- SnZnLi2Te4 [No. 121]: HSE06 hybrid DFT net magnetization 0.0 Bohr magnetons per atom
- WMn3B4 [Pm]: r2SCAN meta-GGA net magnetization 0.9 Bohr magnetons per atom